DFT results

Na2PbI4 in P2/m was studied in HSE06, where its relative energy E_rel (reference: Cmmm ordering) equals 38.70 meV per atom.
Within r2SCAN, MnRu2PtNi4 in P4/mmm (on the lattice of MnFe2PtNi4) (remark: doubtful) is found to have an orbital moment m_orb of the most strongly magnetic element of 0.024 μ_B.
Within HSE06+D3(BJ), C₅H₁₀N₂O₅ in C2/c (at 0.5 GPa) is found to have an electron band mass of 6.30 m0.
Within PBEsol, BiIn₂LaSe₄ in P2/m (+1.2% biaxial strain parallel to (010)) is found to have a strain energy of 1.791 meV per atom and a half-trace of the in-plane stress tensor (compression negative) of 0.853 GPa.
NbCu2Al in P4/mmm was studied in r2SCAN+SOC, where its DOS near EF (about ±0.2 eV) equals 0.585 states/eV per atom.
Ca₃In₂O₆ in I4/mmm (at 3 GPa) was studied in r2SCAN, where its change in cell volume equals -2.463 %.
Within r2SCAN, K₂NbO₆Ta in P4/mmm (remark: without LO-TO splitting) is found to have a highest-frequency Γ mode without LO–TO splitting of 827 cm⁻¹.
Within PBEsol, Cu₇W₆ in R3̄m is found to have a density ρ of 15.13 g/cm^3, an average nearest-neighbor distance ⟨dNN⟩ of 2.475 Å, an a of 4.778 Å, a unit-cell parameter c of 25.79 Å and a mean radius of the first coordination shell around the copper site of 2.577 Å.
When CaO2 (CaC2 type, I4/mmm) is measured, the formation enthalpy is -157.5 kcal/mol, or -2.277 eV/atom (298 K). calcium dioxide in C2/c was studied in r2SCAN, where its formation energy from the elements equals -2.20 eV per atom.
Within PET-OMat-S (machine-learned potential), Ga₃Ni in P4₂/mnm is found to have an atomic volume of 16.5 Å³ per atom.
bismuth disulfide in C2/c was studied in r2SCAN, where its atomic volume equals 25.3 Å³ per atom.
Within PET-OMat-S (machine-learned potential), Mg₂N₄TaZr in Imma (46% unlike-species pairs, Imma ordering) is found to have an atomic volume of 11.0 Å³ per atom.
Bi₂Se in P3̄m1 (+0.75% shear deformation between [112̄0] and [11̄00]) was studied in PET-OMat-S+D3(BJ) (machine-learned potential), where its strain energy equals 0.052 meV per atom and its shearing stress equals 0.117 GPa.
GaMg₂NiO₆ in R3 was studied in vdW-DF2, where its DOS near EF (about ±0.2 eV) equals 0.556 states/eV per atom, its spin polarization around the Fermi energy equals -77.74 % and its largest local spin magnetic moment μ_spin equals 0.194 μ_B.
lead(II) oxalate in C2/c (+0.8% biaxial strain parallel to (010)) was studied in rev-vdW-DF2, where its calculated band-gap energy equals 2.81 eV.
LiGaSnSe4 in Aem2 was studied in PET-OMAD-S (machine-learned potential), where its formation energy from the elements equals -0.59 eV per atom.
Within HSE06, Ba₂NbO₆Tl in Fm3̄m is found to have an atomic volume of 14.8 Å³ per atom.
Within PBEsol, CaGeHg₂ in Fm3̄m is found to have a lowest optical phonon frequency at Γ (imaginary shown as negative) of 70.41 cm⁻¹.
Within MACE-MPA-0 (machine-learned potential), H₄SeY₂ in R3̄m is found to have a single-crystal elastic constant C44 of 45.60 GPa, a Poisson's ratio (Hill) of 0.201, a longitudinal acoustic velocity (polycrystalline average) of 5.564 km/s, a transverse acoustic velocity vT in polycrystalline form of 3.405 km/s and an elastic-constant Debye temperature TD of 479.7 K.
Experimentally, unstrained PbTe (rock salt, Fm-3m) has a refractive index of 5.7 (300 K). PbTe in P63/mmc (+2% uniaxial strain along [0001], other dimensions held) was studied in TASK, where its E_onset (α = 10 μm⁻¹) equals 2.316 eV, its reflectance at 589 nm equals 42.55 %, its n(589 nm) equals 4.751, its k (589 nm) equals 0.080, its n(193 nm) equals 0.616 and its k (193 nm) equals 2.115.
Within RS-DDH, C₂₆H₁₀F₄S₄ in P2₁/c (at 1.5 GPa) is found to have a calculated smallest direct gap of 3.362 eV.
Within PET-OMat-S (machine-learned potential), In3Ga4PAs6 in R3m is found to have an atomic volume of 25.9 Å³ per atom.
AlBiGaN in P3m1 was studied in HSE06 (remark: doubtful), where its average Fermi velocity equals 9.541 10⁵ m/s.
orthorhombic lanthanum orthotantalate (-3% uniaxial deformation along [100]) was studied in r2SCAN, where its calculated smallest direct gap equals 4.348 eV.